Simulation summary

Task: estimate the r2SCAN+rVV10 result for the reaction O-[C6H11]* + Hf(NMe2)4 → O-Hf(NMe2)3* + [C6H11]NMe2 (Hf(NMe2)4 = tetrakis(dimethylamido)hafnium) at a full inhibitor layer of 3-hexyne (bound by hexyne + H* → C6H11*; 2.5 per nm²), less one molecule per cell, on amorphous HfO₂ with 6.7 OH per 100 Å² of surface (1.19 nm² surface unit cell) (remark: not checked against measurements; one patch of a glass that a learned potential made).
Answer: reaction energy to the adsorbed products, relative to the separated reactants -1.57 eV

Task: estimate the r2SCAN+rVV10 result for the reaction HfCp(NMe2)3 → C11H22HfN3* + H* (by C-H scission; HfCp(NMe2)3 = (cyclopentadienyl)tris(dimethylamido)hafnium) at a full inhibitor layer of hexafluoroacetylacetone (enol) (bound by Hhfac → C5HO2F6* + ½ H2; 2.0 per nm²) on bare (110) face of tungsten (1.48 nm² surface unit cell) (remark: not checked against measurements; a product has no bond to the surface, and might desorb).
Answer: reaction energy to the adsorbed products, relative to the separated reactants -1.54 eV

Task: estimate the r2SCAN+rVV10//rev-vdW-DF2 result for the reaction Rh(CH2CHCH2)3* → Rh(CH2CHCH2)2* + CH2CHCH2* on Rh(211) (remark: this method puts whole depositions too far uphill; the slab's lower magnetic state isn't used).
Answer: surface reaction energy ΔE, each adsorbate in its own cell -1.36 eV

Task: estimate the optB88-vdW//r2SCAN+rVV10 result for the reaction Si(nBu)(OH)3 → C4H11O3Si* + H* (by O-H scission; Si(nBu)(OH)3 = butyltrihydroxysilane) on bare Cu(111) (0.88 nm² cell) (remark: not checked against measurements).
Answer: reaction energy to the adsorbed products, relative to the separated reactants -1.04 eV

Task: estimate the rev-vdW-DF2 result for dissociation of adsorbed Co(cyclo[CCHCHCHCH]) into Co* and cyclo[CCHCHCHCH]* on Co(0001) (remark: this method puts whole depositions too far uphill).
Answer: surface reaction energy ΔE, each adsorbate in its own cell 0.63 eV

Q: What does r2SCAN+rVV10 give for the reaction [C4H9S]* + MoOCl4 → Cl* + [C4H9S]MoOCl3* at a full inhibitor layer of butanethiol (bound by BuSH → C4H9S* + ½ H2; 5.9 per nm²) on bare (110) face of molybdenum (1.54 nm² surface unit cell) (remark: not checked against measurements)?
A: The reaction energy to the adsorbed products, relative to the separated reactants is -2.31 eV and the reaction energy from the separated reactants to the separated products is 0.91 eV.

Task: estimate the HSE06-D3(BJ)//r2SCAN+rVV10 result for the reaction Cl* + H* → HCl(g) (recombinative desorption) at an adatom and the nearest rest atom (N-H and Al-Cl) on 2×2-reconstructed AlN(0001) with N adatoms and H termination outside the reaction site (surface cell area 1.00 nm²) (remark: not checked against measurements).
Answer: E_rxn to fully separated products 5.01 eV

Q: What does r2SCAN+rVV10//rev-vdW-DF2 give for the reaction Ru(tmm)(CO)3* → Ru(CO)3* + tmm* on Al-terminated RuAl(100) (tmm: trimethylenemethane) (remark: this method puts whole depositions too far uphill)?
A: The surface reaction energy ΔE, each adsorbate in its own cell is -2.73 eV.

Task: estimate the optB88-vdW//rev-vdW-DF2 result for AlH(CH₃)₂Br* dissociation to AlH(CH₃)Br* + CH₃* on Al₃Ta(110)-Al (remark: this method puts whole depositions too far uphill).
Answer: surface reaction energy ΔE, each adsorbate in its own cell -0.26 eV

Task: estimate the optB88-vdW//rev-vdW-DF2 result for HN(CH₃)₂* → CH₃NHCH₂* + H* on Ir(111) (remark: not checked against measurements).
Answer: surface reaction energy ΔE, each adsorbate in its own cell -0.20 eV

Q: What does r2SCAN+rVV10//rev-vdW-DF2 give for CH₃C* dissociation to CH₃* + C* on MnP-type RhSi(011) (Si termination, b < a < c setting) (remark: not checked against measurements)?
A: The surface reaction energy ΔE, each adsorbate in its own cell is 0.05 eV.

Task: estimate the optB88-vdW//rev-vdW-DF2 result for the surface step RuO(C₂H₅)F₃* + H* → RuOF₃* + C₂H₆* on the (0001) face of ruthenium (remark: this method puts whole depositions too far uphill).
Answer: surface reaction energy ΔE, each adsorbate in its own cell -0.02 eV

Task: estimate the RPBE//rev-vdW-DF2 result for formation of cyclo[CH(Si)CHCHCHCH]* and H* from cyclo[CH(SiH)CHCHCHCH]* on the CoSi(100) facet with Co/Si termination (remark: not checked against measurements).
Answer: surface reaction energy ΔE, each adsorbate in its own cell 0.26 eV

Q: What does rev-vdW-DF2 give for cleavage of SiH₃SiH₂* into SiH₃* and SiH₂* on IrSi(011) terminated by Si (axis convention b < a < c) (remark: not checked against measurements; an adsorbate has partly split)?
A: The surface reaction energy ΔE, each adsorbate in its own cell is -0.74 eV.

Q: What does HSE06-D3(BJ)//r2SCAN+rVV10 give for the reaction CH3* → CH2* + H* (decomposition of an adsorbed fragment; the group's H moves to a surface C atom that is bonded to its site) at two bonded surface atoms (Si-CH3 and bare C) on otherwise hydrogen-covered 4H-SiC(112̄0) (surface cell area 1.07 nm²) (remark: not checked against measurements)?
A: The energy change of the reaction is 0.01 eV.

Q: What does RPBE//rev-vdW-DF2 give for the surface reaction CH₂C_ads → CH₂_ads + C_ads at the Al/Ir-terminated (110) surface of IrAl (remark: not checked against measurements)?
A: The surface reaction energy ΔE, each adsorbate in its own cell is 1.34 eV.

Task: estimate the optB88-vdW//r2SCAN+rVV10 result for the reaction HfCp2Me2 → Hf(C5H5)2Me* + Me* (HfCp2Me2 = bis(cyclopentadienyl)dimethylhafnium) on bare (111) face of platinum (1.07 nm² surface unit cell) (remark: not checked against measurements; its electronic state is in doubt).
Answer: reaction energy to the adsorbed products, relative to the separated reactants -2.69 eV

Task: estimate the HSE06-D3(BJ)//r2SCAN+rVV10 result for the reaction [C6H6N]* + MoO2Cl2 → Cl* + [C6H6N]MoO2Cl at a full inhibitor layer of aniline (bound by aniline + OH* → C6H6N* + H2O; 4.5 per nm²) on amorphous Al2O3 with 7.2 OH per nm² (1.11 nm² cell) (remark: not checked against measurements; one patch of a glass that a learned potential made; the slab has a lower form).
Answer: reaction energy from the separated reactants to the separated products 0.09 eV

Task: estimate the r2SCAN+rVV10 result for the reaction O-H* + Ru(dmpd)2 → O-Ru(dmpd)* + Hdmpd (Ru(dmpd)2 = bis(2,4-dimethylpentadienyl)ruthenium) on hydroxylated m-ZrO₂(1̄11) with 4.5 bridging OH/nm² (1.33 nm² surface unit cell) (remark: not checked against measurements).
Answer: reaction energy to the adsorbed products, relative to the separated reactants -0.58 eV, reaction energy from the separated reactants to the separated products 0.94 eV, net reaction energy with reactants and products at infinite separation and the surface annealed 0.08 eV and energy of desorption of the volatile product 1.52 eV

Task: estimate the rev-vdW-DF2 result for the surface reaction SiH₂CH₃* → SiHCH₃* + H* on the Ni-terminated δ-Ni₂Si(100) surface (axes b < a < c) (remark: not checked against measurements).
Answer: surface reaction energy ΔE, each adsorbate in its own cell 0.37 eV

Q: What does r2SCAN+rVV10 give for the reaction N-H* + HBpin → N-B(pin)* + H2 (HBpin = pinacolborane) on amorphous Si3N4 with 4.3 NH2 and 4.3 NH per nm² (1.16 nm² cell) (remark: not checked against measurements; its edge-sharing tetrahedra may be unusually reactive; one patch of a glass that a learned potential made; the slab has a lower form)?
A: The reaction energy to the adsorbed products, relative to the separated reactants is -1.19 eV, the reaction energy from the separated reactants to the separated products is -1.13 eV, the net reaction energy with reactants and products at infinite separation and the surface annealed is -1.23 eV and the energy of desorption of the volatile product is 0.06 eV.

Task: estimate the RPBE//rev-vdW-DF2 result for dissociation of adsorbed SiH₃F into SiH₂F* and H* on Si-terminated CoSi₂(111) (remark: not checked against measurements).
Answer: surface reaction energy ΔE, each adsorbate in its own cell -0.81 eV

Task: estimate the rev-vdW-DF2 result for dissociation of adsorbed SiH₃Cl into SiH₃* and Cl* on Si-terminated TaSi₂(101̄2) (remark: not checked against measurements).
Answer: surface reaction energy ΔE, each adsorbate in its own cell -0.52 eV

Task: estimate the RPBE//r2SCAN+rVV10 result for the etch step *TiF2 + *O + HF(g) + HF(g) → *TiF2-F + *O-H + HF(g) (HF splitting its H-F bond over TiF2 and O, with a second HF as the proton's relay) on rutile TiO₂(110) after surface fluorination to a terminal F coverage of 5.2/nm² and a bridging F coverage of 5.2/nm² (starting coordination of one Ti at the site: 4 O at 1.86, 1.90, 1.90, 2.02 Å + 2 F at 1.97, 1.97 Å, A_cell = 1.15 nm²) (remark: not checked against measurements; other bonds change too; sensitive to the slab's thickness; the surface is metastable, as it has a lower form).
Answer: overall reaction energy at the most favorable site found, separated reactants to separated products -1.22 eV